According to PBEsol+D3(BJ), ordered BeGeP₀.₅As₁.₅ (C2) has an average electron effective mass of 0.30 mₑ. According to vdW-DF-cx, Ag3Tl2BiO6 (C2/m) (+0.8% biaxial strain in the (100) plane) has a mean atomic volume of 17.4 A^3/atom. At the r²SCAN+D4 level, NaHgBiBr₃Cl₃ (P1) shows an average electron effective mass of 1.55 mₑ. According to r²SCAN, HfSi₃C₄ (P4̄m2) has an average electron effective mass of 0.37 mₑ. According to RPA@r²SCAN, ScAgTe₂ (R3m) has a heat of formation of -0.90 eV/atom. According to B1WC, ordered Mg₀.₇₅Hg₀.₂₅Te (P4̄3m) has a calculated min. direct gap of 2.034 eV. According to r²SCAN, Ta₄CN (I4̄m2) (remark: doubtful) has a phonon resistivity ρ_ph perpendicular to c at T = 300 K of 92.51 micro-ohm cm, a c-axis ρ_e-ph at 300 K of 176.3 micro-ohm cm, a λ of 1.383 and a mean free path of electrons at 300 K of 1.270 nm. At the HSEsol level, NbRhCo₄ (F4̄3m) shows a mean atomic volume of 12.3 A^3/atom. At the PBEsol level, Na₂CuAg₃Cl₆ (C2) (-2.4% equibiaxial strain in (100)) (remark: doubtful) shows a lattice constant a of 13.09 Å, a min. Na–1NN distance of 2.644 Å and a strain perpendicular to the (100) plane of 3.831 %. According to r²SCAN, La₄Ni₃Ir (Pm) has an electronic DOS in a window of about ±0.4 eV centered on the Fermi energy of 1.105 states/eV per atom, a highest Γ-point phonon frequency of the simulation cell of 253.8 cm^-1 and a mixing enthalpy with respect to R3̄m LaIr and R3̄m LaNi of -16.05 meV atom⁻¹. At the PET-MAD-S 1.6 (machine-learned potential) level, CuPt-type PdAg shows a mean atomic volume of 16.0 A^3/atom. At the HISS level, Cs3La3S3Te2Se (Cm) shows a calculated E_g of 2.81 eV. At the HSE06 level, BaRuIrGe₂ (F222) shows a mean atomic volume of 20.8 A^3/atom. At the HSE06 level, Cu2Al (I4/mmm) shows an electronic DOS in a window of about ±0.2 eV centered on the Fermi energy of 0.181 states/eV per atom and a mean carrier speed at the Fermi energy of 13.32 10⁵ m/s. According to PBEsol, BaLa₂HfO₆ (R3) has a C13 of 67.93 GPa, a C33 of 108.2 GPa, a C44 of 34.86 GPa, a VRH Poisson's ratio of 0.340, a speed of sound (longitudinal, polycrystalline) of 4.759 km s⁻¹ and a speed of sound (shear waves, polycrystal) of 2.346 km s⁻¹. At the PBEsol level, InGa₂AuAs₄ (Pmm2) shows a lowest zone-centre optic mode frequency (negative when imaginary) of 37.14 cm^-1. At the r²SCAN level, MnFe₂Ga (Fm3̄m) (lattice fixed to that of MnFe₂Si) shows an electronic DOS in a window of about ±0.2 eV centered on the Fermi energy of 1.154 states/eV per atom, a mean carrier speed at the Fermi energy of 1.775 10⁵ m/s, a DOS spin polarization near E_F of -35.22 % and a highest spin magnetic moment among all atomic sites of 2.196 Bohr magnetons. At the TASK level, CdCN₂ (R3̄m) (under biaxial strain of +1% in the (0001) plane, other dimensions fixed) shows a calculated E_g of 3.49 eV. According to rVV10, Ga2Se2S (Cm) has a heat of formation of -0.54 eV/atom. According to LAK, Cs₂AgPbF₆ (Fm3̄m) has an electronic DOS in a window of about ±0.2 eV centered on the Fermi energy of 0.156 states/eV per atom. At the PBEsol+DMFT level, Ti₃Ga (Pm3̄m) shows a calculated E_g of 0.00 eV. At the HSE12s level, Zr6C2O (P-31m) shows an electronic DOS in a window of about ±0.2 eV centered on the Fermi energy of 0.755 states/eV per atom. According to SevenNet-l3i5 (machine-learned potential), MgPb2S2Se (Immm) has a mean atomic volume of 24.9 A^3/atom. According to PET-MAD-S 1.6 (machine-learned potential), Ge₄RuP₄ (P1) (+3% equibiaxial strain in (001)) (remark: without LO-TO splitting) has a maximum zone-center phonon frequency (no LO-TO splitting) of 370 cm^-1.